{"formula": "FePt₄Ni₃(100) slab", "sg": "I4/mmm", "case": "3.8 Å thin film", "xc": "DFT-r2SCAN", "average DOS within approximately ±0.2 eV of the Fermi level [states/eV per atom]": 0.898, "maximum site-projected spin moment [Bohr magnetons]": 3.517}
{"formula": "Ta₄CN", "sg": "C2/m", "case": "neutral Ta monovacancy (V(Ta)) (next to 1 C and 2 N), 36-atom cell, μ_i = μ_i(pure element)", "xc": "PET-OMat-S (machine-learned potential)", "E_f [eV]": 2.94}
{"formula": "TaRuRhGa(100) slab", "sg": "I4̄m2", "case": "8.2 Å thin film", "xc": "HISS", "remark": "doubtful: it includes the strain energy of another functional's geometry", "γ_surf [J/m2]": 2.89}
{"formula": "rock-salt PbTe", "sg": "Fm-3m", "xc": "HSE03", "calculated largest energy gap near the Fermi level [eV]": 1.039, "calculated occupied-unoccupied gap [eV]": 1.039, "experiment": "band gap = 0.3 eV (298 K)"}
{"formula": "YF₃(0001) slab", "sg": "P3̄c1", "case": "10.4 Å thin film", "xc": "DFT-r2SCAN", "γ_surf [J/m2]": 0.63}
{"formula": "Sn2PtSe6", "sg": "P-31m", "xc": "rev-vdW-DF2", "enthalpy of formation [eV per atom]": -0.38}
{"formula": "Zr₅Ge₃O", "sg": "P3̄1m", "case": "Hf substitutional on Zr (Hf(Zr)) (8-fold site), 1/30 substitution", "xc": "DFT-PBEsol", "average DOS within approximately ±0.4 eV of the Fermi level [states/eV per atom]": 0.433}
{"formula": "D0c Pt₃Al", "xc": "HISS", "average DOS within approximately ±0.4 eV of the Fermi level [states/eV per atom]": 0.370}
{"formula": "Ni₃Pd₃C₂", "sg": "C2", "xc": "DFT-r2SCAN", "volume [Å³ per atom]": 11.4}
{"formula": "SrIrSi", "sg": "P213", "case": "(001) surface, 6.4 Å film", "xc": "SOGGA", "average DOS within approximately ±0.2 eV of the Fermi level [states/eV per atom]": 0.453}
{"formula": "Pt₂S₂SeTe", "sg": "Cm", "case": "neutral Se monovacancy (V(Se)) (site 1 of 2), supercell size: 36 atoms", "xc": "vdW-DF2", "average DOS within approximately ±0.4 eV of the Fermi level [states/eV per atom]": 0.264}
{"formula": "ordered PdIn₀.₅Ga₀.₅", "sg": "P4/mmm", "xc": "MVS", "average DOS within approximately ±0.2 eV of the Fermi level [states/eV per atom]": 0.310, "⟨v_F⟩ [10⁵ m/s]": 9.649}
{"formula": "CsZnTlF₄", "sg": "Fmm2", "xc": "DFT (LDA)", "volume [Å³ per atom]": 16.3}
{"formula": "Mg₃MnO₄", "sg": "Pmmm", "xc": "mBJ", "calculated largest energy gap near the Fermi level [eV]": 3.487, "calculated occupied-unoccupied gap [eV]": 3.487}
{"formula": "BaCaZn₂Ga₂", "sg": "P3̄m1", "case": "Tl substitutional on Ga (Tl(Ga)), 1/8 substitution", "xc": "BEEF-vdW", "remark": "doubtful: it includes the strain energy of another functional's geometry", "ΔE_sub [eV]": 0.47}
{"formula": "Sr₂PtZn", "sg": "P2₁/m", "xc": "DFT-PBEsol", "bulk elastic modulus [GPa]": 38}
{"formula": "Mn₄AlSnC₂", "sg": "P6̄m2", "xc": "HISS", "remark": "not the ground state", "average DOS within approximately ±0.2 eV of the Fermi level [states/eV per atom]": 0.277, "spin polarization near the Fermi level [%]": 16.40, "maximum site-projected spin moment [Bohr magnetons]": 3.181}
{"formula": "AuGaTe2", "sg": "Ibam", "case": "sheet, 1 layer", "xc": "HSE06+D3(BJ)", "remark": "doubtful: it includes the strain energy of another functional's geometry", "enthalpy of formation [eV per atom]": 0.01}
{"formula": "Fr₃CsCuBr₃", "sg": "Amm2", "xc": "DFT-PBEsol", "crystallographic density D_x [g/cm³]": 4.740, "mean NN distance [Å]": 3.610, "unit cell dimension a [Å]": 5.150, "unit cell dimension b [Å]": 14.54, "unit-cell edge length c [Å]": 10.34, "average nearest-neighbor distance around Fr (CN = 6) [Å]": 3.651}
{"formula": "Ta2AlC MAX phase", "sg": "P63/mmc", "case": "(10-10) surface, 5.3 Å film", "xc": "DFT-HSE06", "remark": "doubtful: it includes the strain energy of another functional's geometry", "γ_surf [J/m2]": 2.93}
{"formula": "Sr₂Mg₅In₃", "sg": "P4̄m2", "case": "neutral Sr self-interstitial (Srᵢ), supercell size: 30 atoms", "xc": "r2SCAN+rVV10", "average DOS within approximately ±0.4 eV of the Fermi level [states/eV per atom]": 0.391}
{"formula": "antifluorite Mg2Ge", "sg": "Fm-3m", "case": "(110) surface, 9.0 Å film", "xc": "rSCAN", "ionization energy [eV]": 4.01}
{"formula": "DyS", "sg": "Fm-3m", "case": "(110) surface, 3.9 Å film", "xc": "DFT-PBEsol", "remark": "not the ground state", "total magnetic moment per atom [μ_B/atom]": 2.19}
{"formula": "BaBi4O6Br2", "sg": "I4/mmm", "case": "neutral O interstitial, 26-atom cell", "xc": "r2SCAN+D3(BJ)", "average DOS within approximately ±0.4 eV of the Fermi level [states/eV per atom]": 0.156}
{"formula": "CaHgO₂", "sg": "R3̄m", "xc": "MACE-MPA-0+D3(BJ) (machine-learned potential)", "volume [Å³ per atom]": 17.4}
{"formula": "Y₄Zn₃Al(101̄0) slab", "sg": "R3̄m", "case": "4.3 Å thin film", "xc": "DFT-r2SCAN", "mean NN distance [Å]": 2.930, "film thickness (nucleus to nucleus) [Å]": 2.983, "shortest interatomic distance [Å]": 2.861}
{"formula": "Ga₄AlP₃Sb₂", "sg": "Cm", "xc": "DFT-r2SCAN", "unit cell dimension a [Å]": 13.44, "unit cell dimension b [Å]": 4.047, "unit-cell edge length c [Å]": 9.895}
{"formula": "In₈Al₄P₆SbAs₅", "sg": "Cm", "xc": "DFT-r2SCAN", "conduction-band effective mass [m_0]": 0.08}
{"formula": "ordered GeS₁.₅Se₀.₅", "sg": "Cm", "case": "P substitutional on S (P(S)) (site 2 of 3), doped with 5.56% phosphorus", "xc": "r2SCAN+rVV10", "total spin magnetic moment of the cell [Bohr magnetons]": 1, "maximum site-projected spin moment [Bohr magnetons]": 0.467}
{"formula": "Ta₂Ru(001) slab", "sg": "I4/mmm", "case": "19.3 Å thin film", "xc": "DFT-HSE06", "average DOS within approximately ±0.2 eV of the Fermi level [states/eV per atom]": 0.830}
{"formula": "LaYBC₂(100) slab", "sg": "I4mm", "case": "11.2 Å thin film", "xc": "BEEF-vdW", "remark": "doubtful: it includes the strain energy of another functional's geometry", "γ_surf [J/m2]": 1.37}
{"formula": "V₃Sn", "sg": "P4/mmm", "case": "Pb substitutional on Sn (Pb(Sn)), 1/8 substitution", "xc": "HSEsol", "average DOS within approximately ±0.4 eV of the Fermi level [states/eV per atom]": 0.648}